DFT results

Mo(CO)* ⟶ Mo* + CO* dissociation on the Si-terminated (110) facet of Mo5Si3; RPBE//rev-vdW-DF2 (remark: this method puts whole depositions too far uphill); ΔrE for separately adsorbed species: 0.61 eV
reaction Rh(Me-amd)(CO)2(g) + 3 O2(g) → Rh(s) + 4 CO2(g) + 2 HCN(g) + 7/2 H2(g), Me-amd: N,N'-dimethylacetamidinate; r2SCAN+rVV10//rev-vdW-DF2 (remark: this method missed its lab check, putting depositions too far uphill); E_elec(products) − E_elec(reactants): -8.81 eV; reaction free energy at 200 °C with each gas at 1 bar: -12.75 eV; reaction free energy at 300 °C with each gas at 1 bar: -13.41 eV; reaction free energy at 400 °C with each gas at 1 bar: -14.08 eV
wurtzite AlN [P63mc], interstitial N, charge +2, spin 1/2, about C1 symmetry, nucleus: N with 4 Al at 1.82 to 1.91 Å, 2.84 Å from the atom with the most spin; PBEsol on HSE06 geometries; ¹⁴N isotropic hyperfine coupling constant: 5.60 MHz; b(¹⁴N) in A∥ = a + 2b: 1.94 MHz; N↑ − N↓ in the atom's Voronoi cell: 0.036 electrons
clean (-111) face of ZrO2 in the monoclinic phase, surface Zr atom (bonded to 6 O, and to O of the adsorbate; 1.0 Å below the adsorbate-free surface's top heavy atom; one of 2 alike) beside intact adsorbed acetylacetone (enol), 0.75 nm⁻² coverage; HSE06 ΔSCF on r2SCAN+rVV10 geometries (remark: its lab check passed, but had no case like this; its calibration, in a metal, may not carry over; at best metastable, as a reacted form is lower; less sure for a transition metal in a compound); zirconium 3d5/2 ionisation energy referred to the adsorbate-free surface's vacuum level after calibration against a single measured line: 186.83 eV
niobium nitride [P-6m2], dissolved Ru, chemical potentials bounded by the elemental phases or spontaneous vacancy formation, competing compounds not considered; RPBE on r2SCAN geometries (remark: the same calculation in r2SCAN missed its lab check; may not be converged with the cell's size; this route is in doubt); equilibrium activation energy for diffusion by the N vacancy mechanism, relative to its most stable site (Nb-rich limit): 6.69 eV; equilibrium activation energy for diffusion by the N vacancy mechanism, relative to its most stable site (N-rich limit): 12.41 eV
Pd at the coincidence boundary between Mo (001) and TiN (001), one impurity atom per 0.79 nm², near-coincidence match of 8:9 surface cells, in-plane rotation 45°, misfit accommodated by straining TiN -0.7% and -0.7%; DFT-r2SCAN (remark: this method missed its lab check; an idealized interface, with no sites tried inside the TiN); Rice-Wang change in work of separation per solute atom, solute on the TiN fracture surface (negative if embrittling): 3.30 eV; ΔW_sep/A, solute on the TiN fracture surface: 0.67 J/m²
gaseous CH3SiH2CH2SiH2F; ωB97X-D3(BJ); dipole moment: 1.37 D
bare TiN(100), reaction [C5H4N]* + Ru(tmm)(CO)3 → [C5H4N]Ru(tmm)(CO)2* + CO (Ru(tmm)(CO)3 = tricarbonyl(trimethylenemethane)ruthenium) at a full inhibitor layer of pyridine (bound by pyridine → C5H4N* + ½ H2; 4.5 per nm²), less one molecule per cell,, 1.78 nm² cell, gas at 10 Pa; transition-state theory on optB88-vdW//r2SCAN+rVV10 (remark: not checked against measurements; from a constrained structure, not a true saddle; with estimated vibrations); log10 k_fwd (k_fwd in s⁻¹, adsorbed reactant) at 250 °C: -33.8
gaseous Mg(NCO)2⁺, doublet, cation of: bis(isocyanato)magnesium; ωB97X-D3(BJ); shortest Mg–N bond length (central atom to ligand): 1.815 Å; center-to-ligand d_max(Mg–N): 2.048 Å; angle subtended at Mg by two N atoms: 180 degrees
gallium zinc oxide (amorphous, 5 Ga per 1 Zn), O vacancy holding one H (charge 0; as H on metal; the missing O was bonded to 3 Ga; nearest metals Ga at 1.8 Å, Ga at 2.0 Å, Ga at 2.1 Å, Ga at 3.2 Å and Ga at 3.4 Å); DFT-r2SCAN (remark: not checked against measurements; a learned potential made the glass; it may ionize in a larger cell; this form is never the stable one in HSE06); second-moment width √M2 of the full In, Ga and H ESR hyperfine envelope: 174.4 mT; root-mean-square width of the entire electron spin resonance spectrum arising from indium, gallium and hydrogen hyperfine interactions (neglecting the nucleus that broadens it most): 12.9 mT; spin participation ratio (as a fraction of a cell of about 170 atoms): 0.023
As in place of one Si atom 2.1 Å below the Sc-terminated ScSi(010) surface, axes c < a < b; RPBE on rescaled rev-vdW-DF2 geometries (remark: the same calculation in rev-vdW-DF2 missed its lab check on pure metals); substitution energy E_sub with AsH3 gas minus 3/2 H2 as the As reservoir and solid Si as the Si reservoir: -0.57 eV; seg. energy (ref. like site at depth 5.4 Å, negative favors this site): -0.02 eV
thermal ALD of NiSi2 on Si-terminated NiSi2(111) from Ni(iPr-dad)2, then SiH4, then H2, doses: 10 Pa for 2 s then 100 Pa for 10 s then 100 Pa for 10 s, with 5 s purges, iPr-dad: 1,4-diisopropyl-1,4-diazabutadiene; a mean-field microkinetic model on optB88-vdW//rev-vdW-DF2 (worse than guessing on published processes) (remark: this model missed its lab check; growth from the precursor alone may be false; the model has no sink for the precursor's carbon, so any that stays limits growth; no growth of NiSi2, with solid C favoured; that may be false, as this functional puts deposition too far uphill; not yet steady); net Ni gain per ALD cycle at a substrate temperature of 300 °C: 0.11 atoms/nm²; net Si gain per ALD cycle at a substrate temperature of 300 °C: 0.18 atoms/nm²